Ti₂Hf (P-6m2, No. 187) / rev-vdW-DF2 / average volume per atom 18.5 A^3/atom